1. Zr3Mo (space group Imm2): r2SCAN real dielectric function ε1(633 nm) 0.90, ε2 at 633 nm 21